Computed values

formula  symmetry  case  functional  remark  result  observed
rhombohedral ordered InP$_{0.5}$Sb$_{0.5}$  R3m  -  r2SCAN+SOC  -  DOS within ~0.4 eV of E$_{F}$ 0.041 states/eV per atom  -
BiSb3S3Te3  -  neutral Sb-on-S antisite (next to 2 Bi and 1 Sb) in a sheet, 20-atom cell  GGA-PBE  -  computed largest energy gap near the Fermi level 0.715 eV; computed E$_{gap}$ (HOMO-LUMO) 0.000 eV  -
InAlO3  C2/m  -  GGA-PBE  -  lowest ω$_{opt}$(Γ) (< 0 if imaginary) 78.30 1/cm  -
tetragonal PbSnO$_{2}$  P4mm  nanosheet, 2L  PBE0@PBE  doubtful  electron affinity 3.6 eV  -
cubic PbGe  F$\bar{4}$3m  -  GGA-PBE  -  DOS within ~0.4 eV of E$_{F}$ 0.203 states/eV per atom  -
tetragonal ZrCuSiAs  P4/nmm  -  GGA-PBEsol  -  unit-cell edge length a 3.640 angstrom; cell parameter along the c axis 9.513 angstrom  a = 3.674, c = 9.571 Å (ZrCuSiAs type)
MnP  -  (001)-cut slab, film thickness ~9 Å  GGA-PBEsol  doubtful: a missing or small moment may come from starting with too little spin, or none  DOS within ~0.2 eV of E$_{F}$ 1.291 states/eV per atom  -
zinc blende AlP  -  (110)-oriented surface, t$_{film}$ = 17.4 Å  PW91  -  electron affinity 4.6 eV  -